{"formula": "MoF6 on Ru(0001)-(1×1)-H with H in fcc hollow sites", "case": "coverage 0.99 per nm², intact", "xc": "r2SCAN+rVV10", "net Bader charge of the adsorbate [e]": -0.36, "adsorption-induced work function change [eV]": 0.98}